Calculated properties

Q: What does HSE give for Ge2 S2 Se1 Sn2 Te1 [Pm]?
A: The computed band gap is 1.22 eV.